First-principles data

r2SCAN + T-matrix and Boltzmann transport gives Au on C's site in 3C-SiC (F-43m) (charge +1, no free-carrier scattering) (remark: this method missed its lab check on dopants that give free carriers; the defect's scattering is probably a little low; rough, as it's largely extrapolated to long waves; rough, as its electronic state depends on the k-points) a κph (T = 300 K, n_def = 1 × 10²¹ cm⁻³) of 36.6 W m⁻¹ K⁻¹.

PBEsol (partly with r2SCAN force constants) + T-matrix and Boltzmann transport gives interstitial cobalt in AlN (aluminum nitride) (charge state +1, 2 unpaired electrons, free-carrier scattering neglected, defect concentration 1 × 10²⁰ cm⁻³, directionally averaged) (remark: the same calculation in r2SCAN missed its lab check on dopants that give free carriers; the defect's scattering is probably a little low; leaves out scattering by the defect's spin or reorientation) a κ_lat at 300 K with defect-induced IFC changes alone (defect mass set to zero) of 207 W m⁻¹ K⁻¹.